Formula	Symmetry	Functional	Result
GdCuO2	R-3m	r2SCAN+U	cell volume per atom 16.1 A^3/atom
LaReN3	R-3c	r²SCAN	enthalpy of formation -0.94 eV per atom